{"formula": "NaSr4O4F (310)", "sg": "I4/m", "xc": "r2SCAN meta-GGA", "E_surf [J m⁻²]": 0.57}